Calculated properties

DyNiSn [P-62m]; r2SCAN meta-GGA; free-carrier plasma frequency: 2.88 eV; root-mean-square Fermi velocity: 4.23 ×10⁵ m/s; bulk resistivity × electron mean free path: 25.6 ×10⁻¹⁶ Ω m²; ħω_p,min: 2.42 eV; ω_p,max: 3.63 eV; resistivity–mean free path product along the best axis: 15.3 ×10⁻¹⁶ Ω m²
La6As3P2Se [C2/m]; r²SCAN+rVV10; free-carrier plasma frequency: 2.81 eV; root-mean-square Fermi velocity: 6.47 ×10⁵ m/s; bulk resistivity × electron mean free path: 40.9 ×10⁻¹⁶ Ω m²; ħω_p,min: 2.65 eV; ω_p,max: 2.92 eV; resistivity–mean free path product along the best axis: 37.4 ×10⁻¹⁶ Ω m²
Y₃Ga₅ intermetallic [#62]; r2SCAN meta-GGA; free-carrier plasma frequency: 2.29 eV; root-mean-square Fermi velocity: 3.04 ×10⁵ m/s; bulk resistivity × electron mean free path: 31.4 ×10⁻¹⁶ Ω m²; ħω_p,min: 2.07 eV; ω_p,max: 2.49 eV; resistivity–mean free path product along the best axis: 26.6 ×10⁻¹⁶ Ω m²
VCrPd intermetallic [#129]; r2SCAN meta-GGA; free-carrier plasma frequency: 2.22 eV; root-mean-square Fermi velocity: 2.37 ×10⁵ m/s; bulk resistivity × electron mean free path: 29.3 ×10⁻¹⁶ Ω m²; ħω_p,min: 1.57 eV; ω_p,max: 2.48 eV; resistivity–mean free path product along the best axis: 22.7 ×10⁻¹⁶ Ω m²
Sc₆AuGa₅ intermetallic [#65]; r2SCAN meta-GGA; free-carrier plasma frequency: 2.72 eV; root-mean-square Fermi velocity: 3.03 ×10⁵ m/s; bulk resistivity × electron mean free path: 22.7 ×10⁻¹⁶ Ω m²; ħω_p,min: 2.41 eV; ω_p,max: 2.99 eV; resistivity–mean free path product along the best axis: 19.0 ×10⁻¹⁶ Ω m²
HfIrGa2 [Cmcm]; r2SCAN meta-GGA; free-carrier plasma frequency: 4.37 eV; root-mean-square Fermi velocity: 5.85 ×10⁵ m/s; bulk resistivity × electron mean free path: 16.4 ×10⁻¹⁶ Ω m²; ħω_p,min: 3.39 eV; ω_p,max: 5.28 eV; resistivity–mean free path product along the best axis: 11.3 ×10⁻¹⁶ Ω m²
Y₃Zn₄In₂ intermetallic [#12]; r2SCAN meta-GGA; free-carrier plasma frequency: 3.95 eV; root-mean-square Fermi velocity: 4.89 ×10⁵ m/s; bulk resistivity × electron mean free path: 16.7 ×10⁻¹⁶ Ω m²; ħω_p,min: 3.43 eV; ω_p,max: 4.47 eV; resistivity–mean free path product along the best axis: 12.9 ×10⁻¹⁶ Ω m²
strontium calcium indium nitride Sr₂CaInN [#123]; r²SCAN+rVV10; free-carrier plasma frequency: 1.90 eV; root-mean-square Fermi velocity: 2.89 ×10⁵ m/s; bulk resistivity × electron mean free path: 42.4 ×10⁻¹⁶ Ω m²; ħω_p,min: 0.75 eV; ω_p,max: 2.27 eV; resistivity–mean free path product along the best axis: 30.7 ×10⁻¹⁶ Ω m²